First-principles data

We ran r2SCAN+rVV10 on SrIn12Bi6 (R-3) and found that its mean Bader atomic volume of strontium is 20.5 Å³, its mean Bader atomic volume of indium is 27.4 Å³ and its mean Bader atomic volume of bismuth is 35.8 Å³.